Computed values

Crystal & Symmetry & Case & Theory & Remark & ΔE_overall per atom removed [eV] \\
\hline
fluorinated wurtzite ZnO(10-10), with 11.9 F per nm² & - & reaction Zn* + 2 F* + 2 HCl(g) → Zn vacancy + ZnCl2(g) + 2 HF(g) at a top Zn atom (originally bonded to 4 F and 1 O), 1.34 nm² cell & r²SCAN+rVV10 & this method missed its lab check on which materials etch; the surface is metastable, as it has a lower form & 1.45 \\
fluorinated (-111) surface of monoclinic HfO2 with 18.3 F atoms per nm² & - & reaction Hf* + 4 F* + 2 CH3COOH(g) → Hf vacancy + HfF2(CH3COO)2(g) + 2 HF(g) at a top Hf atom (originally bonded to already come out onto the surface, 6.3 Å from its site, and has 6 F), restructured surface, 1.31 nm² supercell & rev-vdW-DF2//r²SCAN+rVV10 & r2SCAN+rVV10 missed its lab check on which materials etch; the surface has many rebuilt forms, and lower ones may exist; the surface is metastable, as it has a lower form & 2.47 \\
crystalline Mo & Im-3m & etch reaction Mo(s) + 3 Hhfac(g) → Mo(hfac)3(g) + 1.5 H2(g) & rev-vdW-DF2//r²SCAN+rVV10 & only r2SCAN+rVV10 has a lab check's verdict & -0.81 \\
bare MgO(100) & - & reaction Mg* + 2 Hacac(g) → Mg vacancy holding 2 H + Mg(acac)2(g) at a top Mg atom (originally bonded to 5 O), 1.41 nm² cell & RPBE//r²SCAN+rVV10 & r2SCAN+rVV10 missed its lab check on which materials etch & -0.06 \\
fluorinated anatase TiO2(101) with an F coverage of 10.3 nm⁻² & - & reaction Ti* + 4 F* + SiCl4(g) → Ti vacancy + TiF3Cl(g) + SiFCl3(g) at a top Ti atom (originally bonded to 4 O and 2 F), cell area 1.16 nm² & rev-vdW-DF2//r²SCAN+rVV10 & r2SCAN+rVV10 missed its lab check on which materials etch & 2.62 \\
fluorinated rutile SnO2(110) slab with 9.3 surface F per nm² & - & reaction Sn* + 4 F* + Al(CH3)3(g) → Sn vacancy + SnF3(CH3)(g) + AlF(CH3)2(g) at a top Sn atom (originally bonded to 5 O and 1 F), cell area 1.29 nm² & rev-vdW-DF2//r²SCAN+rVV10 & r2SCAN+rVV10 missed its lab check on which materials etch; sensitive to the slab's thickness & 2.80 \\
a-HfF4 & - & reaction Hf* + 4 F* + H(Me2amd)(g) → Hf vacancy + HfF3(Me2amd)(g) + HF(g) (Me2amd = N,N'-dimethylacetamidinate) at a top Hf atom (originally bonded to 6 F), cell area 1.39 nm² & RPBE//r²SCAN+rVV10 & r2SCAN+rVV10 missed its lab check on which materials etch; one site of one small amorphous model & 1.17 \\
solid ZrF4 & C2/c & etch reaction ZrF4(s) + 4 Hhfac(g) → Zr(hfac)4(g) + 4 HF(g) & HSE06-D3(BJ)//r²SCAN+rVV10 & only r2SCAN+rVV10 has a lab check's verdict & 1.88 \\
GaF3(01-12) + 1 GaF3 unit & - & reaction Ga* + 3 F* + CH4(g) → GaF2(CH3)(g) + HF(g) at the added Ga atom (originally bonded to 6 F), cell area 2.01 nm² & HSE06-D3(BJ)//r²SCAN+rVV10 & r2SCAN+rVV10 missed its lab check on which materials etch & 2.94 \\
fluorinated α-Al2O3(0001) with 10.2 F/nm² & - & reaction Al* + 3 F* + 2 Ga(NMe2)3(g) → Al vacancy + AlF(NMe2)2(g) + 2 GaF(NMe2)2(g) at a top Al atom (originally bonded to 3 F and 3 O), restructured surface, 1.37 nm² supercell & HSE06-D3(BJ)//r²SCAN+rVV10 & r2SCAN+rVV10 missed its lab check on which materials etch; the starting site has a lower form; the surface has many rebuilt forms, and lower ones may exist & 5.05 \\
solid In2O3 & Ia-3 & etch reaction 1/2 In2O3(s) + 3 HCl(g) + en(g) → InCl3(en)(g) + 1.5 H2O(g) (en = ethylenediamine) & HSE06-D3(BJ)//r²SCAN+rVV10 & only r2SCAN+rVV10 has a lab check's verdict; the last uptake includes an O atom's return to its site & -2.11 \\
NiCl2(10-14) & - & reaction Ni* + 2 Cl* + 2 H2(g) → Ni vacancy + NiH2(g) + 2 HCl(g) at a top Ni atom (originally bonded to 5 Cl), 1.44 nm² cell & rev-vdW-DF2//r²SCAN+rVV10 & r2SCAN+rVV10 missed its lab check on which materials etch; another spin state is close in energy; its electronic state is in doubt & 5.79 \\